Calculated properties

Compound	Symmetry	Method	Result
SrCaSe2	P4/nmm	r2SCAN+rVV10	Ca–Se nearest-neighbor distance 2.92 Å; Sr–Se nearest-neighbor distance 3.05 Å
MnZn3S4	P-43m	r2SCAN	pressure derivative of the band gap 44.2 meV/GPa; computed volume deformation potential of the band gap a_V -3.26 eV; computed dE_g^dir/d ln V -3.30 eV; logarithmic volume derivative of the magnetic moment 0.06; bulk modulus 73.7 GPa